## otherwise Cl-terminated Si(001)-(2×1), reaction SiH4(g) → SiH3* + H* (dissociative adsorption) at the two atoms of one dimer (bare Si and bare Si), 2.36 nm² cell
HSE06-D3(BJ)//r2SCAN+rVV10 results
remark: r2SCAN+rVV10 missed its lab check on barriers
E<sub>a</sub> (relative to the adsorbed state): 0.25 eV
E<sub>TS</sub> relative to separated reactants: -0.43 eV
reverse reaction barrier: 2.07 eV